Simulation summary

clean RuAl(110), F atom (bonded to Al and Ru of the surface) of reacted ClF3 (split into Cl (on Al and Ru), F (on Al and Ru) and 2 × F (on Al)), coverage 1.00 × 10¹⁴ cm⁻² / RPBE ΔSCF on r2SCAN+rVV10 geometries (remark: its lab check passed, but had no case like this; other products may be lower) / binding energy of the F 1s photoemission line (zero at the Fermi level, calibrated using one measured line): 684.13 eV
Ru(0001) surface with a 1/4 ML p(2×2) oxygen adlayer in hcp hollow sites, F atom (bonded to N; one of 3 alike) of intact adsorbed NF3, coverage 0.99 × 10¹⁴ cm⁻² / RPBE ΔSCF on r2SCAN+rVV10 geometries (remark: its lab check passed, but had no case like this; at best metastable, as a reacted form is lower) / binding energy of the F 1s photoemission line (zero at the Fermi level, calibrated using one measured line): 686.08 eV
clean (111) surface of rhodium, F atom (bonded to Ti) of intact adsorbed TiF4, coverage 1.01 × 10¹⁴ cm⁻² / RPBE ΔSCF on r2SCAN+rVV10 geometries (remark: its lab check passed, but had no case like this) / binding energy of the F 1s photoemission line (zero at the Fermi level, calibrated using one measured line): 683.78 eV
amorphous SiO2 with 4.1 Si-CH3 per nm², F atom (in C4F5; bonded to C; F-C 1.30 Å) of reacted hexafluorobutadiene (split into C5H3F5 (with CH3 from the slab, with no bond to the surface) and F (on Si)), coverage 0.69 per nm² / HSE06 ΔSCF on r2SCAN+rVV10 geometries (remark: its lab check passed, but had no case like this; one small patch, and a learned potential made the glass; other products may be lower) / F 1s BE (vs. E_vac of the adsorbate-free surface, one-point calibration to experiment): 693.65 eV
amorphous Si3N4 with 4.3 NH2 and 4.3 NH per nm², F atom (in HF, which has no bond to the surface; bonded to H; accepting an H bond from N, donating an H bond to F) of reacted NF3 (split into N2 (with N from the slab, with no bond to the surface), 2 × F (on Si) and HF (with H from the slab, with no bond to the surface)), coverage 0.86 per nm² / PBEsol ΔSCF on r2SCAN+rVV10 geometries (remark: its lab check passed, but had no case like this; one small patch, and a learned potential made the glass; the surface is metastable, as it has a lower form; other products may be lower) / F 1s BE (vs. E_vac of the adsorbate-free surface, one-point calibration to experiment): 690.23 eV
clean (110) surface of tungsten, F atom (in F5Mo; bonded to Mo) of the adsorbed product of the step MoF6 → MoF5* + F*, coverage 0.88 × 10¹⁴ cm⁻² / PBEsol ΔSCF on r2SCAN+rVV10 geometries (remark: its lab check passed, but had no case like this; the product may have lower forms) / binding energy of the F 1s photoemission line (zero at the Fermi level, calibrated using one measured line): 682.83 eV
clean C54-TiSi2(001) slab, F atom (bonded to C; F-C 1.35 Å; one of 2 alike) of intact adsorbed hexafluorobutadiene, coverage 0.64 × 10¹⁴ cm⁻² / PBEsol ΔSCF on r2SCAN+rVV10 geometries (remark: its lab check passed, but had no case like this; the thin slab distorts; the surface is metastable, as it has a lower form; at best metastable, as a reacted form is lower) / binding energy of the F 1s photoemission line (zero at the Fermi level, calibrated using one measured line): 687.16 eV
p(2×1)-O/Mo(110) (0.5 ML, threefold hollow), F atom (bonded to 3 Mo of the surface; one of 2 alike) of reacted XeF2 (split into Xe (with no bond to the surface) and 2 × F (on Mo)), coverage 0.89 × 10¹⁴ cm⁻² / RPBE ΔSCF on r2SCAN+rVV10 geometries (remark: its lab check passed, but had no case like this; other products may be lower) / binding energy of the F 1s photoemission line (zero at the Fermi level, calibrated using one measured line): 684.32 eV
bare CoSi2(111), ending in a Si-Co-Si trilayer, F atom (bonded to C; F-C 1.37 Å; one of 4 alike) of intact adsorbed hexafluorobutadiene, coverage 0.91 per nm² / r2SCAN ΔSCF on r2SCAN+rVV10 geometries (remark: its lab check passed, but had no case like this; at best metastable, as a reacted form is lower) / binding energy of the F 1s photoemission line (zero at the Fermi level, calibrated using one measured line): 685.86 eV
surface-hydroxylated m-HfO2(-111) (2.3 OH_t and 2.3 OH_br per nm²), F atom (bonded to Hf; one of 2 alike) of intact adsorbed HfF4, coverage 0.76 × 10¹⁴ cm⁻² / r2SCAN ΔSCF on r2SCAN+rVV10 geometries (remark: its lab check passed, but had no case like this) / F 1s BE (vs. E_vac of the adsorbate-free surface, one-point calibration to experiment): 689.34 eV
bare Cu(111), F atom (in F3Ge; bonded to Ge) of reacted GeF4 (split into F3Ge (on Cu) and F (on Cu)), coverage 1.14 per nm² / PBEsol ΔSCF on r2SCAN+rVV10 geometries (remark: its lab check passed, but had no case like this; other products may be lower) / binding energy of the F 1s photoemission line (zero at the Fermi level, calibrated using one measured line): 684.24 eV
SiO2 film on the Si(001) substrate in model 3, added F atom (bonded to 1 Si at 1.59 Å; 0.3 Å into the amorphous SiO2 from the interface) at a Si dangling bond (backed by two Si and one O) with added F (charge 0; 0.2 Å into the Si from the interface) in a stack / r2SCAN ΔSCF on HSE06 geometries (remark: atoms' shifts narrowly missed their lab check; one small model of the interface) / XPS binding energy of F 1s from the silicon valence-band edge, calibrated to a single measured peak: 685.52 eV